First-principles data

Sn4SSe3 [Cmmm] by PBEsol => cell volume per atom 25.5 Å³ per atom